DFT results

crystal, symmetry, system, functional, mean outward shift of the defect site's first shell of neighbours [Å], largest shift of a host atom [Å]
Ir5Mo2Pt, Amm2, "Pt(Ir)[0] center (site 3 of 3), supercell size: 32 atoms", r²SCAN, 0.018, 0.026